formula  space group  functional  remark  ΔEf [eV/atom]
RhCu5  P-3m1  WC  doubtful: it includes the strain energy of another functional's geometry  0.0